| crystal | space group | case | method | result |
|---|---|---|---|---|
| Mn3PtFe4 | C2/m | in the unit cell of Fe4PtPd3 | DFT (PBEsol) | mean distance to the nearest neighbour 2.596 Å; mean distance from the Mn site to its 12 nearest neighbours 2.650 Å |
| Pt4Co5Ti | P4/mmm | - | DFT (PBEsol) | density 14.41 g/cm³; mean distance to the nearest neighbour 2.560 Å; lattice constant a 3.092 Å; lattice constant c 13.53 Å; mean distance from the Pt site to its 14 nearest neighbours 2.745 Å |